Calculated properties

When LiSc(CO3)2 (R-3) is calculated with r²SCAN, the computed direct gap Eg^dir is 4.65 eV.

We ran r²SCAN+rVV10 on Ba3Sr3As4P2 (P-62m) and found that its mn* parallel to the (001) plane is 0.93 m₀ and its effective electron mass in the c direction is 0.087 m₀.

We ran r²SCAN on In5Ga6 (C2/m) and found that its resistivity–mean free path product along the worst axis is 13.8 ×10⁻¹⁶ Ω m².

We ran r²SCAN on Ir4Sr2GeAs3 (P-4m2, No. 115) and found that its modulus of rigidity is 59.1 GPa, its modulus of elasticity in tension is 156 GPa, its Poisson coefficient is 0.32, its ρ is 11.1 g/cm³, its inverse volume compressibility is 141 GPa and its universal elastic anisotropy (AU) is 0.07.

When NbRb2I4Cl2 (C2/m, No. 12) is calculated with HSE, the maximum absolute site-projected moment within Nb spheres is 0.62 μ_B.

We ran r²SCAN on CsCl-type PdLi (Pm-3m, No. 221) and found that its bare Drude plasma energy is 7.21 eV, its ħω of the lowest plasmon is 7.80 eV, its interband transition threshold is 1.09 eV, its −ε1/ε2 at 633 nm is 0.38, its solar energy absorption of an opaque layer is 33 % and its visible light transmission (VLT) through a 10 nm film is 31 %.

When AlNaSiS4 (Cmcm, No. 63) is calculated with r²SCAN, the electron effective mass for density of states calculations is 0.66 m₀, the effective density of states in the conduction band at 300 K is 1.4e+19 cm^-3, the energy separation to the next conduction band is 0.46 eV, the effective mass (holes) is 1.4 m₀, the hole DOS mass mdh is 6.4 m₀ and the effective density of states in the valence band at 300 K is 4.1e+20 cm^-3.

We ran r²SCAN on Ga3InBa3 (C2/m, No. 12) and found that its E_form is -0.50 eV/atom.

We ran r²SCAN on Ag7S2F2 (C2/m) and found that its principal EFG component Vzz at the S site is 7.97 ×10²¹ V/m², its S quadrupolar asymmetry parameter ηQ is 0.05, its size of the S NMR quadrupolar coupling CQ is 13.4 MHz, its highest ν_NQR(S) is 6.69 MHz, its principal EFG component Vzz at the F site is 6.77 ×10²¹ V/m² and its F quadrupolar asymmetry parameter ηQ is 0.06.

When W6NaCCl18 (P1, No. 1) is calculated with r²SCAN+U+rVV10, the distance between the nearest tungsten and carbon atoms is 2.21 Å, the distance between the nearest tungsten and chlorine atoms is 2.38 Å and the distance between the nearest sodium and chlorine atoms is 2.75 Å.

When Rh5FeZr6 (Cmmm, No. 65) is calculated with r²SCAN, the average Bader volume of Zr is 13.8 Å^3, the average Bader volume of Fe is 17.6 Å^3 and the average Bader volume of Rh is 22.0 Å^3.

We ran r²SCAN on BiGa2IrO8 (Cmmm) and found that its magnitude of ms(Ir) with SOC is 0.71 μ_B.

We ran HSE on CsLiPbBr4 (P21/m) and found that its computed direct gap Eg^dir is 4.43 eV, its computed E_gap with SO coupling is 3.66 eV and its computed minimum vertical band gap in the presence of SOC is 3.73 eV.

When Zr3PdAl3Ge2 (P-62m) is calculated with r²SCAN, the average Bader volume of Zr is 15.4 Å^3, the average Bader volume of Pd is 28.4 Å^3, the average Bader volume of Al is 10.1 Å^3 and the average Bader volume of Ge is 26.1 Å^3.

We ran r²SCAN on Cu4Ta5Ge4 (I4/m, No. 87) and found that its electronic density of states at the Fermi level N(EF) is 0.26 per eV per atom.

When Y5Ge2Sb (I4/mcm, No. 140) is calculated with r²SCAN (remark: metallic, and in good metals electrons carry most of the heat), the ratio of bulk modulus to shear modulus is 1.69, the longitudinal sound velocity is 4.55 km/s, the speed of sound (transverse waves) is 2.62 km/s, the Debye-averaged speed of sound is 2.91 km/s, the ΘD is 292 K and the amorphous limit of the lattice thermal conductivity is 0.62 W m-1 K-1.

When Ba2Pd6AlP (R-3m) is calculated with r²SCAN, the average Bader charge of Ba is 1.33 e, the average Bader charge of Pd is -0.68 e, the average Bader charge of Al is 1.74 e and the average Bader charge of P is -0.32 e.

When AlCoNi2 (I4/mmm, No. 139) is calculated with r²SCAN, the logarithmic volume derivative of the magnetic moment is 0.65 and the inverse volume compressibility is 191 GPa.

We ran r²SCAN+rVV10 on CeAg2KCl8 (P-1, No. 2) and found that its magnetization M is 0.00 Bohr magnetons per atom.

When Cr2Mo5V5 (C2/m, No. 12) is calculated with r²SCAN, the resistivity–mean free path product along the worst axis is 12.6 ×10⁻¹⁶ Ω m².

We ran r²SCAN on the 189Os Mössbauer parameters of OsAg3Cl2F6 (C2/m, No. 12) and found that its Os IS (vs. 189Ir source) is 0.32 mm/s.

We ran r²SCAN on AgPt2Y (P4/mmm, No. 123) and found that its DOS(EF) (with SOC) is 0.15 per eV per atom.

We ran r²SCAN+rVV10 on C15H11CrNO3 (P-1, No. 2) and found that its average Bader charge of N is -1.27 e, its average Bader charge of H is 0.15 e, its average Bader charge of Cr is 1.19 e, its average Bader charge of C is 0.15 e and its average Bader charge of O is -1.25 e.

When ZrSnO4 (Cmmm) is calculated with r²SCAN, the principal EFG component Vzz at the Zr site is -5.11 ×10²¹ V/m², the Zr quadrupolar asymmetry parameter ηQ is 0.86, the size of the Zr NMR quadrupolar coupling CQ is 21.7 MHz, the highest ν_NQR(Zr) is 5.88 MHz, the principal EFG component Vzz at the Sn site is 6.03 ×10²¹ V/m² and the Sn quadrupolar asymmetry parameter ηQ is 0.84.